{"compound": "substrate-free single-layer h-BN", "system": "recoil ejection of B from the surface, initial kinetic energy 21.0 eV on the highest B atom (B-N bonds to the surface: 3), velocity 25° from the outward normal at a random open azimuth, 4.06 nm² cell, 0 K, one trajectory", "method": "r²SCAN molecular dynamics", "B restoring force (t = 38.08 fs) [eV/Å]": 0.97, "B restoring force (t = 50.62 fs) [eV/Å]": 0.37}